[r2SCAN] ordered Mg₀.₅Cd₀.₅O (R-3m), (0001) in-plane biaxial strain of +0.8%: perpendicular strain ε⊥ along the (0001) normal = -0.537 %
[PBEsol] GaAl₂BP₄ (P3m1), (0001) in-plane biaxial strain of +1%: perpendicular strain ε⊥ along the (0001) normal = -0.393 %
[HSE06] Si₃GeSn₂ (P3m1), (0001) in-plane biaxial strain of -1.5%: perpendicular strain ε⊥ along the (0001) normal = 0.630 %
[r2SCAN] VNbMoP₃ (R3), (0001) in-plane biaxial strain of +1.6%: perpendicular strain ε⊥ along the (0001) normal = -1.163 %
[r2SCAN] In₄AlAs₃Sb₂ (R3m), (0001) in-plane biaxial strain of +1.5%: perpendicular strain ε⊥ along the (0001) normal = -0.837 %
[r2SCAN] CdAlAsSe (R3m), (0001) in-plane biaxial strain of -1%: perpendicular strain ε⊥ along the (0001) normal = 0.621 %
[r2SCAN] Pt₂Au₃ (R-3m), (0001) in-plane biaxial strain of +2%: perpendicular strain ε⊥ along the (0001) normal = -2.374 %
[PBEsol] ordered Ga₀.₅Al₀.₅N (R3m), (0001) in-plane biaxial strain of +1.2%: perpendicular strain ε⊥ along the (0001) normal = -0.490 %
[r2SCAN] Hf5TiS6 (P-62m), -1% biaxial strain in the (0001) plane: perpendicular strain ε⊥ along the (0001) normal = 0.682 %
[r2SCAN] Ta₂GaC MAX phase, (0001) in-plane biaxial strain of +1.2%: perpendicular strain ε⊥ along the (0001) normal = -1.173 %
[r2SCAN] Ni₃InSn₂ (P6/mmm), (0001) in-plane biaxial strain of -1.5%: perpendicular strain ε⊥ along the (0001) normal = 0.843 %
[r2SCAN] Ti₆N (P-31m), (0001) in-plane biaxial strain of +1%: perpendicular strain ε⊥ along the (0001) normal = -0.584 %